Sr4FePtO8 [Cmmm] by hybrid DFT (HSE06) -> calculated smallest direct band-gap energy E_g,dir 0.91 eV
LaAg3S3 [R-3], carriers: electrons by hybrid DFT (HSE06) -> HSE06 conduction-band effective mass in the light-mass direction 0.24 m₀, m_e* (HSE06, heaviest direction) 0.31 m₀, assured electron density-of-states effective mass (HSE06) 0.27 m₀, n-type Fermi surface complexity factor N_v*K* from HSE06 1, assured Fermi surface complexity factor for electrons from HSE06 1, minimum vertical separation between the two lowest conduction bands near the CBM (HSE06) 1.38 eV
Ca3YIn4 [P4/mmm], (103) face by DFT (r2SCAN) -> work function 3.36 eV
Y2PdGe [P21/m], (100) face by BEEF-vdW, on RPBE's structures -> adsorption energy ΔE_C calculated with the BEEF-vdW functional 2.63 eV, E_ads of CH3 (BEEF-vdW) 0.26 eV, ΔΔE_ads(C − CH3) from DFT with BEEF-vdW 2.37 eV
Hf3Se [Cmcm] by DFT (r2SCAN) -> crystallographic density D_x 12.82 g/cm^3, E_hull (compound itself excluded from the hull) 60 meV per atom, atomisation energy per atom 6.10 eV atom⁻¹, DOS(E_F) 0.55 per eV per atom
AlGeTe [R-3m] by hybrid DFT (HSE06) -> magnetic moment 0.00 μB per atom
Na5Hg2 [Ibam], (211) surface by DFT (r2SCAN) (remark: on (211), next to Hg and Na) -> energy barrier for dissociating gaseous N2 on the surface (r²SCAN) 3.79 eV, r2SCAN activation energy for dissociation of adsorbed N2 3.86 eV, r2SCAN TS energy for N2 dissociation relative to the gas-phase molecule and clean surface 3.789 eV, adsorption energy ΔE_ads of N2 dissociated into neighboring fragments, calculated with r2SCAN 3.25 eV
SrIr2O6 [P-31m], neutral O vacancy by DFT (r2SCAN) -> vacancy-induced change in total magnetic moment 2 μ_B